Calculated properties

According to r2SCAN ΔSCF on r2SCAN+rVV10 geometries, a Cl atom (bonded to Hf; one of 4 alike) of intact adsorbed HfCl4 on amorphous Si2N2O (NH2: 1.7 nm⁻², OH: 3.4 nm⁻², NH: 3.4 nm⁻²) (coverage = 0.85/nm2) (remark: its lab check passed, but had no case like this; one small patch, and a learned potential made the glass; the surface is metastable, as it has a lower form) has a core-level Cl 2p3/2 binding energy (from the vacuum level of the adsorbate-free surface, calibrated to one measured line) of 203.63 eV.
At the PBEsol ΔSCF on r2SCAN+rVV10 geometries level, a Cl atom (bonded to Al, and to Al of the surface; Cl-Al 2.56 Å, Cl-surface Al 2.21 Å) of intact adsorbed AlCl3 on AlN(0001) with 3/4 ML of F (1 ML = one per top-layer Al atom) (coverage = 1.00/nm2) (remark: its lab check passed, but had no case like this; the slab has an unscreened polarization field; partly dissociated, with a bond stretched by over 18%; the slab's own field lowers the top's lines by roughly 0.55 eV against the substrate's; at best metastable, as a reacted form is lower; a bond of the surface opens) shows a core-level Cl 2p3/2 binding energy (from the vacuum level of the adsorbate-free surface, calibrated to one measured line) of 205.30 eV.
According to r2SCAN ΔSCF on r2SCAN+rVV10 geometries, a Cl atom (bonded to Al, and to Si of the surface) of intact adsorbed AlMeCl2 on clean NiSi(010) slab (Miller indices referred to the Pnma cell with b shortest) (coverage = 0.89/nm2) (remark: its lab check passed, but had no case like this; the thin slab distorts; the surface is metastable, as it has a lower form; at best metastable, as a reacted form is lower) has a core-level Cl 2p3/2 binding energy (from the Fermi level, calibrated to one measured line) of 199.51 eV.
According to PBEsol ΔSCF on r2SCAN+rVV10 geometries, a Cl atom (in Cl3Hf; bonded to Hf; Cl-Hf 2.29 Å) of the adsorbed product of the step HfCl4 → HfCl3* + Cl* on clean InAs(110) slab (coverage = 0.64/nm2) (remark: its lab check passed, but had no case like this; the product may have lower forms) has a core-level Cl 2p3/2 binding energy (from the vacuum level of the adsorbate-free surface, calibrated to one measured line) of 204.47 eV.
According to RPBE ΔSCF on r2SCAN+rVV10 geometries, a Cl atom (bonded to Ir of the surface; one of 4 alike) of intact adsorbed SnCl4 on clean Ir(111) surface (coverage = 0.98/nm2) (remark: its lab check passed, but had no case like this; partly dissociated, with a bond stretched by over 18%; at best metastable, as a reacted form is lower) has a core-level Cl 2p3/2 binding energy (from the Fermi level, calibrated to one measured line) of 197.59 eV.
At the HSE06 ΔSCF on r2SCAN+rVV10 geometries level, a Cl atom (bonded to Ga of the surface) of reacted Cl2 (split into Cl (on As) and Cl (on Ga)) on bare GaAs(110) (coverage 0.74 per nm²) (remark: its lab check passed, but had no case like this; other products may be lower) shows a core-level Cl 2p3/2 binding energy (from the vacuum level of the adsorbate-free surface, calibrated to one measured line) of 202.84 eV.
At the r2SCAN ΔSCF on r2SCAN+rVV10 geometries level, a Cl atom (bonded to Hf of the surface; accepting an H bond from O) of reacted GeCl4 (split into Cl3Ge (on Hf and O) and Cl (on Hf)) on hydroxylated m-HfO2(-111) with terminal and bridging OH coverages of 2.3 and 2.3 nm⁻² (coverage = 0.76/nm2) (remark: its lab check passed, but had no case like this; other products may be lower) shows a core-level Cl 2p3/2 binding energy (from the vacuum level of the adsorbate-free surface, calibrated to one measured line) of 202.89 eV.
At the HSE06 ΔSCF on r2SCAN+rVV10 geometries level, a Cl atom (bonded to Al, and to Al of the surface; one of 2 alike) of intact adsorbed AlMeCl2 on clean α-Al2O3(0001) (coverage = 0.73/nm2) (remark: its lab check passed, but had no case like this) shows a core-level Cl 2p3/2 binding energy (from the vacuum level of the adsorbate-free surface, calibrated to one measured line) of 204.90 eV.
At the RPBE ΔSCF on r2SCAN+rVV10 geometries level, a Cl atom (bonded to 3 Mo of the surface; one of 3 alike) of reacted NbCl5 (split into Cl2Nb (on Mo) and 3 × Cl (on Mo)) on clean Mo(110) surface (coverage = 0.89/nm2) (remark: its lab check passed, but had no case like this; other products may be lower) shows a core-level Cl 2p3/2 binding energy (from the Fermi level, calibrated to one measured line) of 199.42 eV.
At the r2SCAN ΔSCF on r2SCAN+rVV10 geometries level, a Cl atom (bonded to B; accepting 2 H bonds from N; one of 3 alike) of intact adsorbed BCl3 on (111) surface of TiN with a full NH overlayer where the next nitrogen layer would lie (coverage = 1.08/nm2) (remark: its lab check passed, but had no case like this; an idealized termination) shows a core-level Cl 2p3/2 binding energy (from the Fermi level, calibrated to one measured line) of 199.11 eV.
At the r2SCAN ΔSCF on r2SCAN+rVV10 geometries level, a Cl atom (bonded to Hf; 2.3 Å above the adsorbate-free surface's top heavy atom; one of 3 alike) of intact adsorbed HfCl4 on α-quartz SiO2(10-10) with 7.6 vicinal silanols per nm² (coverage 0.76 per nm²) (remark: its lab check passed, but had no case like this) shows a core-level Cl 2p3/2 binding energy (from the vacuum level of the adsorbate-free surface, calibrated to one measured line) of 204.96 eV.
At the HSE06 ΔSCF on r2SCAN+rVV10 geometries level, a Cl atom (bonded to 2 Ga of the surface) of reacted SiMe3Cl (split into C3H9Si (on F) and Cl (on Ga)) on fluorinated β-Ga2O3(010) with 2.9 terminal and 8.7 bridging F per nm² (coverage = 0.73/nm2) (remark: its lab check passed, but had no case like this; the surface is metastable, as it has a lower form; other products may be lower) shows a core-level Cl 2p3/2 binding energy (from the vacuum level of the adsorbate-free surface, calibrated to one measured line) of 206.69 eV.
According to r2SCAN ΔSCF on r2SCAN+rVV10 geometries, a Cl atom (bonded to Si and Co of the surface) of reacted WOCl4 (split into Cl2OW (on Co and Si), Cl (on Si) and Cl (on Co and Si)) on pristine CoSi2(111) terminated by a complete Si–Co–Si triple layer (coverage = 0.91/nm2) (remark: its lab check passed, but had no case like this; other products may be lower) has a core-level Cl 2p3/2 binding energy (from the Fermi level, calibrated to one measured line) of 198.69 eV.
At the r2SCAN ΔSCF on HSE06 geometries level, an added Cl atom (bonded to 1 Si at 2.14 Å and 1 Hf at 2.73 Å with an angle of 113°; 1.0 Å into the amorphous HfO2 from the interface) at a Si dangling bond (backed by three Si) with added Cl (charge 0; at the interface) in a stack of (001)Si/HfO2 structure (remark: atoms' shifts narrowly missed their lab check; one small model of the interface) shows a core-level Cl 2p3/2 binding energy (from the valence band maximum of Si, calibrated to one measured line) of 199.36 eV.
At the RPBE ΔSCF on r2SCAN+rVV10 geometries level, a Cl atom (bonded to 3 Pt of the surface) of the adsorbed product of the step WCl5 → WCl4* + Cl* on clean Pt(111) surface (coverage = 0.94/nm2) (remark: its lab check passed, but had no case like this; the program warned about the relaxation's electronic state; the product may have lower forms) shows a core-level Cl 2p3/2 binding energy (from the Fermi level, calibrated to one measured line) of 198.50 eV.
At the PBEsol ΔSCF on r2SCAN+rVV10 geometries level, a Cl atom (bonded to Si, and to Si of the surface) of intact adsorbed Si2Cl6 on clean p(2×2)-reconstructed Si0.5Ge0.5(100) surface with asymmetric dimers (coverage = 0.82/nm2) (remark: its lab check passed, but had no case like this; one random arrangement of the alloy; at best metastable, as a reacted form is lower) shows a core-level Cl 2p3/2 binding energy (from the vacuum level of the adsorbate-free surface, calibrated to one measured line) of 204.58 eV.